Br2 Ga1 I1 (space group P6$_{3}$/mmc) by AM05 -> E$_{f}$ -0.33 eV atom⁻¹
CsKTl2O2 (space group Cm) by r2SCAN -> electron effective mass m* 0.50 mₑ
Ge1 Ni1 Si1 (space group F$\bar{4}$3m), at the lattice parameters of NiAlGe by WC -> net spin moment 0.00 Bohr magnetons per atom
Cu1 Hf1 In1 Ni1 (space group F$\bar{4}$3m) by PET-OMat-S (machine-learned potential) -> E$_{f}$ -0.31 eV atom⁻¹
Be1 Hg1 S2 (space group P$\bar{4}$m2) by r2SCAN -> atomic volume 19.6 Å^3/atom
Cd2 Mg1 Te4 Zn1 (space group Pm) by r2SCAN+D4 -> atomic volume 32.7 Å^3/atom
Au1 F5 Sr1 (space group P$\bar{1}$) by SevenNet-0 (machine-learned potential) (remark: without LO-TO splitting) -> highest-frequency Γ mode without LO–TO splitting 549 cm⁻¹
Ge1 Pt2 Si1 Ti2 (space group R3m), -1% equibiaxial strain in (0001) by r2SCAN -> out-of-plane strain ε$_{⊥}$ for the (0001) orientation 0.761 %